Calculated properties

| crystal | symmetry | case | functional | result | experiment |
|---|---|---|---|---|---|
| CaO5Ti2 | C2 | - | PBEsol | lowest zone-center optical phonon frequency (negative if imaginary) -82.19 cm-1; relative permittivity ε_r (electronic contribution, averaged over directions) 5.387; long-wavelength refractive index n_∞ averaged over polarisation directions 2.321 | - |
| Se3W | Im-3 | - | GFN1-xTB (tight binding) | lowest zone-center optical phonon frequency (negative if imaginary) 102.4 cm-1 | - |
| LiAg4F5 | I4/m | - | r2SCAN | lowest zone-center optical phonon frequency (negative if imaginary) -130.4 cm-1 | - |
| Hf4N2AsTe | P-6m2 | - | PBEsol | lowest zone-center optical phonon frequency (negative if imaginary) 71.35 cm-1; 300 K lattice-scattering resistivity in the basal plane 34.39 μΩ·cm; ρ_c (phonon-limited, 300 K) 24.05 μΩ·cm; total EPC strength λ 0.447; electronic mean free path at T = 300 K 6.071 nm | - |
| cassiterite (O2Sn) | - | +1.5% equibiaxial strain in (100) | rigid-ion Morse (force field) | lowest zone-center optical phonon frequency (negative if imaginary) 170.0 cm-1 | - |
| ordered Ge0.625Sn0.375 | R3m | - | MACE-MPA-0 (machine-learned potential) | lowest zone-center optical phonon frequency (negative if imaginary) 32.83 cm-1 | - |
| ordered Mg0.2Cd0.8Se | I-4 | - | PET-OMAD-S+D3(BJ) (machine-learned potential) | lowest zone-center optical phonon frequency (negative if imaginary) 41.53 cm-1; directionally averaged lattice thermal conductivity κ_L at 300 K 3.235 W m⁻¹ K⁻¹; in-plane (⊥ c) lattice thermal conductivity at 300 K 3.300 W m⁻¹ K⁻¹; c-axis lattice thermal conductivity at 300 K 3.105 W m⁻¹ K⁻¹; average κ_L at 300 K (isotopically pure) 3.277 W m⁻¹ K⁻¹ | - |
| CaLa2RhSr | P4/mmm | - | PBEsol | lowest zone-center optical phonon frequency (negative if imaginary) 47.94 cm-1 | - |
| BaMg2Sb2 | I4/mmm | - | PET-OMAD-S (machine-learned potential) | lowest zone-center optical phonon frequency (negative if imaginary) 57.97 cm-1 | - |
| B-O5Ta2 | C2/c | at 9 GPa | PBEsol | lowest zone-center optical phonon frequency (negative if imaginary) 85.19 cm-1; relative permittivity ε_r (electronic contribution, averaged over directions) 5.810; long-wavelength refractive index n_∞ averaged over polarisation directions 2.410 | O5Ta2 (phase not stated) at ambient pressure: electronic permittivity 4.84 (from refractive index squared), refractive index 2.27 (at 488 nm) |
| SnSr4Te5 | I4/mmm | uniaxial strain ∥ [001]: -0.75% | r2SCAN | lowest zone-center optical phonon frequency (negative if imaginary) -73.03 cm-1 | - |
| L12 Ni3Ti | Pm-3m | - | WC | lowest zone-center optical phonon frequency (negative if imaginary) 180.3 cm-1 | - |